Calculated properties

Calculations on the recoil ejection of SiHO from the surface of Si<sub>0.5</sub>Ge<sub>0.5</sub>(100)-2×1:H (one per dimer atom) + O (3.3 per nm²) (collective outward-normal kick to SiHO including bridging ligands, 1 Si-Ge, 1 Si-O and 1 O-Si surface bonds, Si 1.36 Å below the highest atom, 1.22 nm² cell, 0 K) with DFT (r2SCAN) (remark: not checked against measurements) yield an energy cost of removing a neutral SiHO group with both fragment and surface held rigid of 9.68 eV. Calculations on the recoil ejection of Cl from the surface of initially bare amorphous HfO<sub>2</sub> surface modified by 0.8 added HCl per nm² (outermost Cl atom with 1 Cl-Hf bond to the surface, recoil along the outward surface normal, 1.19 nm² cell, 0 K) with HSE06 on r2SCAN geometries (remark: not checked against measurements; a learned potential made the glass) yield a frozen-geometry removal energy E<sub>rem</sub> of neutral Cl of 5.42 eV. Calculations on the recoil ejection of Si from the surface of rearranged amorphous Si<sub>3</sub>N<sub>4</sub> with F and NH (Si recoil perpendicular to and away from the surface, site 1.73 Å below the outermost atom, 4 Si–N surface bonds, cell area 1.16 nm², 0 K) with RPBE on r2SCAN geometries (remark: not checked against measurements; a learned potential made the glass) yield a frozen-geometry removal energy E<sub>rem</sub> of neutral Si of 13.86 eV. Calculations on the recoil ejection of Cl from the surface of initially clean Mo(100) with 1.3 Cl atoms added per nm² (Cl recoil perpendicular to and away from the surface, outermost site, 2 Cl–Mo surface bonds, cell area 0.79 nm², 0 K) with PBEsol on r2SCAN geometries (remark: the same calculation in r2SCAN missed its lab check on differences between elements' cohesive energies) yield a frozen-geometry removal energy E<sub>rem</sub> of neutral Cl of 4.84 eV. Calculations on the recoil ejection of OSiF2(OH) from the surface of α-cristobalite SiO<sub>2</sub>(101), 4.9 nm⁻² F, + 3.7 nm⁻² HF (surface-normal impulse toward the vacuum on all of OSiF<sub>2</sub>(OH), linked to the slab by 1 O–Si bond, its O located 2.60 Å below the uppermost atom, 1.63 nm² cell at 0 K) with HSE06 on r2SCAN geometries (remark: not checked against measurements) yield an energy cost of removing a neutral OSiF<sub>2</sub>(OH) group with both fragment and surface held rigid of 6.68 eV. Calculations on the recoil ejection of SiH from the surface of initially bare Si(111), with adatoms and rest atoms (2×2), then modified (added H: 2.6 per nm²) (recoil group: whole SiH, direction: outward normal, Si-Si bonds to surface: 3, depth of group's Si below highest atom: 2.86 Å, cell: 1.54 nm², temperature: 0 K) with HSE06 on r2SCAN geometries (remark: the same calculation in r2SCAN missed its lab check on differences between elements' cohesive energies) yield an energy cost of removing a neutral SiH group with both fragment and surface held rigid of 7.09 eV. With HSE06 on r2SCAN geometries, we obtain for the recoil ejection of MoCl from the surface of monolayer of MoS2, then modified (S replaced by Cl: 2.9 per nm²) (kick along the outward normal to the group MoCl as a whole with ligands that it shared with its neighbours, which has 4 Mo-S, 1 Mo-Cl and 2 Cl-Mo bonds to the surface and whose Mo lies 1.90 Å below the highest atom, 1.40 nm² cell at 0 K) (remark: not checked against measurements) an energy cost of removing a neutral MoCl group with both fragment and surface held rigid of 8.74 eV. Calculations on the recoil ejection of ZnF from the surface of initially bare amorphous InGaZnO4, then modified (O replaced by 2 F: 3.4 per nm²) (kick along the outward normal to the group ZnF as a whole with ligands that it shared with its neighbours, which has 2 Zn-O, 2 Zn-F and 1 F-Ga bonds to the surface and whose Zn lies 1.20 Å below the highest atom, 1.16 nm² cell at 0 K) with HSE06 on r2SCAN geometries (remark: not checked against measurements; a learned potential made the glass) yield an energy cost of removing a neutral ZnF group with both fragment and surface held rigid of 8.78 eV. With PBEsol on r2SCAN geometries, we obtain for the recoil ejection of AlF from the surface of initially bare Al(110), then modified (added F: 6.7 per nm²) (kick along the outward normal to the group AlF as a whole with ligands that it shared with its neighbours, which has 7 Al-Al and 1 F-Al bonds to the surface and whose Al lies 3.85 Å below the highest atom, 0.90 nm² cell at 0 K) (remark: the same calculation in r2SCAN missed its lab check on differences between elements' cohesive energies) an energy cost of removing a neutral AlF group with both fragment and surface held rigid of 3.98 eV. Calculations on the recoil ejection of Ge from the surface of H/Ge(111) with one H atop every surface Ge atom (Ge given momentum along the outward surface normal, 4 Ge-Ge bonds to the rest of the surface, Δz = 2.34 Å below the highest atom, 1.25 nm² cell, 0 K) with RPBE on r2SCAN geometries (remark: the same calculation in r2SCAN missed its lab check on differences between elements' cohesive energies) yield a frozen-geometry removal energy E<sub>rem</sub> of neutral Ge of 6.48 eV. With r2SCAN+rVV10 on r2SCAN geometries, we obtain for the recoil ejection of NH3 from the surface of mixed NH<sub>2</sub>/NH<sub>3</sub>-terminated GaN(0001), 3:1 NH<sub>2</sub>:NH<sub>3</sub> over the top Ga atoms (surface-normal impulse toward the vacuum on all of NH<sub>3</sub>, linked to the slab by 1 N–Ga bond, its N located 0.55 Å below the uppermost atom, 1.05 nm² cell at 0 K) (remark: not checked against measurements) an energy cost of removing a neutral NH<sub>3</sub> group with both fragment and surface held rigid of 2.57 eV. Calculations on the recoil ejection of Cu from the surface of initially clean Cu(111) with 9.1 Cl atoms added per nm² (kick along the outward normal to Cu, 9 Cu-Cu and 3 Cu-Cl bonds to the surface, 1.60 Å below the highest atom, 0.66 nm² cell at 0 K) with r2SCAN+rVV10 on r2SCAN geometries (remark: the same calculation in r2SCAN missed its lab check on differences between elements' cohesive energies) yield a frozen-geometry removal energy E<sub>rem</sub> of neutral Cu of 4.88 eV. Calculations on the recoil ejection of TiO from the surface of clean TiN(100) after replacing N with 2 O at 8.4 nm⁻² (collective outward-normal kick to TiO including bridging ligands, 1 Ti-N, 3 Ti-O and 2 O-Ti surface bonds, Ti 2.55 Å below the highest atom, 0.71 nm² cell, 0 K) with r2SCAN+rVV10 on r2SCAN geometries (remark: not checked against measurements) yield an energy cost of removing a neutral TiO group with both fragment and surface held rigid of 12.34 eV. Calculations on the recoil ejection of AlF from the surface of OH-bearing amorphous Al<sub>2</sub>O<sub>3</sub> in reconstructed form, with OH exchanged for F at 5.4 per nm² (AlF kicked collectively along the outward normal, 2 Al–O + 2 Al–F bonds to the surface, Al depth 1.39 Å below the top atom, cell area 1.11 nm², 0 K) with HSE06 on r2SCAN geometries (remark: not checked against measurements; a learned potential made the glass) yield an energy cost of removing a neutral AlF group with both fragment and surface held rigid of 12.84 eV. With r2SCAN+rVV10 on r2SCAN geometries, we obtain for the recoil ejection of F from the surface of initially bare cubic TaN(100), then modified (added F: 10.4 per nm²) (outermost F atom with 1 F-Ta bond to the surface, recoil along the outward surface normal, 0.77 nm² cell, 0 K) (remark: not checked against measurements; r2SCAN probably overstates the slab's magnetism) a frozen-geometry removal energy E<sub>rem</sub> of neutral F of 6.01 eV. Calculations on the recoil ejection of N from the surface of initially bare Ru(0001), then modified (added N: 1.3 per nm²) (kick along the outward normal to the N atom, which has 3 N-Ru bonds to the surface and is outermost, 0.76 nm² cell at 0 K) with r2SCAN+rVV10 on r2SCAN geometries (remark: the same calculation in r2SCAN missed its lab check on differences between elements' cohesive energies) yield a frozen-geometry removal energy E<sub>rem</sub> of neutral N of 6.36 eV. Calculations on the recoil ejection of H from the surface of 4H-SiC(0001) (H-covered, one H atop each uppermost Si) (outermost H atom with 1 H-Si bond to the surface, recoil along the outward surface normal, 0.98 nm² cell, 0 K) with r2SCAN+rVV10 on r2SCAN geometries (remark: not checked against measurements) yield a frozen-geometry removal energy E<sub>rem</sub> of neutral H of 3.96 eV. Calculations on the recoil ejection of Mg from the surface of fluorinated MgO(111), with 13.1 bridging F per nm² (kick along the outward normal to the Mg atom, which has 3 Mg-O and 3 Mg-F bonds to the surface and lies 0.96 Å below the highest atom, 0.91 nm² cell at 0 K) with r2SCAN+rVV10 on r2SCAN geometries (remark: not checked against measurements) yield a frozen-geometry removal energy E<sub>rem</sub> of neutral Mg of 12.80 eV.